Computed values

1. amorphous SiO2/largely crystalline HfO2 with a layer of Eu oxide: r2SCAN with HSE06's opening (remark: a learned potential made the glass; 4f levels left out) theoretical slab gap 5.019 eV